DFT results

Crystal; Functional; Remark; Formation energy w.r.t. CH4(g) + H2O(g) + H2(g) [eV]
cyclo[C(C(CH2)(CH3))CHCHC(CH3)(O)CHCH] adsorbate on the (10-11) surface of ruthenium; RPBE//rev-vdW-DF2; the same calculation in rev-vdW-DF2 missed its lab check; 10.81